hybrid DFT (HSE06) predicts that Ba₂UMnS₆ (No. 225) (+1% uniaxial deformation along [110]) has a largest spin moment on one atom of 4.222 μB.
PBEsol+D3 gives O (No. 92) a largest spin moment on one atom of 1.000 μB.
AM05 gives BaNi4InO7 (F-43m) (spins up-up-down-down) a largest spin moment on one atom of 1.214 μB and an energy relative to the parallel start of 46.52 meV per Ni atom.
DFT (r2SCAN) gives Na₆CrFeSi₂C₂O₁₄ (No. 6) (+1.5% shear deformation between [010] and [100]) (remark: not the ground state) a largest spin moment on one atom of 4.011 μB, an energy relative to the unstrained cell of 0.279 meV/atom and a shear stress of 0.520 GPa.
DFT (r2SCAN) predicts that RbCr₅S₈ (No. 12) ((001) in-plane biaxial strain of +1%) has a largest spin moment on one atom of 3.085 μB, an energy relative to the unstrained cell of 1.626 meV/atom and a mean in-plane stress, positive in tension of 1.420 GPa.
optB88-vdW gives CuMoO₄ (No. 63) (+2.4% [100] uniaxial strain, lateral dimensions fixed) a largest spin moment on one atom of 0.582 μB.
DFT (PBEsol) gives Pu₃Sn (No. 99) ((100) in-plane biaxial strain of +1.5%) (remark: doubtful: the result may have an error that comes from the set-up or the analysis) a largest spin moment on one atom of 5.058 μB.
HSE06+D3(BJ) predicts that C₁₂H₈Br₂CuN₄ (No. 2) has a largest spin moment on one atom of 0.644 μB.